Task: estimate the r2SCAN result for Ca3Pd8Au in R3m.
Answer: ħω_p (intraband, unscreened) 3.72 eV, minimum unscreened plasma energy over polarizations 3.39 eV, energy of the lowest-lying plasmon 9.15 eV, plasmonic figure of merit −ε′/ε″ at 633 nm 0.42, solar absorptance at zero transmittance 38 % and visible light transmittance of a 10 nm film 31 %

Q: What does r2SCAN give for Rb2ScPuO6 in Fm-3m?
A: The absolute value of the spin moment μ_S at the Pu site (SOC included) is 1.09 Bohr magnetons.

Task: estimate the HSE06 result for Ag2HgSiS4 in I-42m.
Answer: calculated bandgap 1.53 eV

Task: estimate the r2SCAN+rVV10 result for K2ReCl5F in I4mm.
Answer: mean atomic spin moment of rhenium including its induced spin density 3 Bohr magnetons

Q: What does r2SCAN give for FeGa2Se4 in I-4?
A: The B_0 is 41 GPa.

Task: estimate the r2SCAN+rVV10 result for Cs3Bi2I3Cl6 in P-3m1.
Answer: number of 5p electrons per cesium atom in filled states 6.0, occupied Cs 5p band center relative to the valence band maximum -7.26 eV, number of 6s electrons per bismuth atom in filled states 2.0, occupied Bi 6s band center relative to the valence band maximum -9.51 eV, number of 6p electrons per bismuth atom in filled states 2.0 and number of 5p electrons per iodine atom in filled states 5.5

Q: What does r2SCAN give for CaLaPt2 in Amm2?
A: The C11 is 112 GPa, the C12 is 68.3 GPa, the C13 is 71.5 GPa, the C22 is 105 GPa, the C23 is 50.0 GPa and the C33 is 129 GPa.

Task: estimate the r2SCAN result for TaNb2Ga2 in P4/mbm.
Answer: color coordinate L* 75, color coordinate a* 1, yellowness (b*) 2 and C* value in CIELAB color space 2

Task: estimate the r2SCAN result for Ca2Ni4ZnAs3 in P-4m2.
Answer: free-carrier plasma frequency 4.00 eV, r.m.s. Fermi speed 4.15 ×10⁵ m/s, resistivity–mean free path product (ρλ) 13.5 ×10⁻¹⁶ Ω m², minimum unscreened plasma frequency 3.32 eV, ω_p,max 4.29 eV and resistivity–mean free path product along the best axis 11.5 ×10⁻¹⁶ Ω m²

Q: What does r2SCAN give for Hf2AgAu3 in P4mm?
A: The mean atoms-in-molecules (AIM) charge on Hf is 1.78 e, the mean atoms-in-molecules (AIM) charge on Ag is -0.50 e and the mean atoms-in-molecules (AIM) charge on Au is -1.02 e.

Task: estimate the r2SCAN+rVV10 result for Ca6P2NBr3 in C2/m.
Answer: mean atoms-in-molecules (AIM) charge on Ca 1.45 e, mean atoms-in-molecules (AIM) charge on P -2.02 e, mean atoms-in-molecules (AIM) charge on N -2.06 e and mean atoms-in-molecules (AIM) charge on Br -0.87 e

Task: estimate the r2SCAN result for ZrTiGa2 in Pmmm.
Answer: free-carrier plasma frequency 4.20 eV, r.m.s. Fermi speed 4.44 ×10⁵ m/s, resistivity–mean free path product (ρλ) 14.1 ×10⁻¹⁶ Ω m², minimum unscreened plasma frequency 3.65 eV, ω_p,max 4.66 eV and resistivity–mean free path product along the best axis 10.8 ×10⁻¹⁶ Ω m²

Q: What does r2SCAN give for Ni4Cu5 in I4/mmm?
A: The volume per atom is 10.9 Å^3/atom.

Q: What does r2SCAN+U give for Mg30CoTiO32 in P4/mmm?
A: The depth of the opposite-spin VBM below the overall VBM is 0.56 eV and the energy of the other spin channel's band edge above the conduction band minimum is 0.58 eV.

Q: What does r2SCAN+U give for Ba3CaFe2O9 in P6_3/mmc?
A: The net spin moment is 0.00 μ_B/atom.

Q: What does r2SCAN give for WMo in Cm?
A: The DOS(E_F) (with SOC) is 0.42 per eV per atom.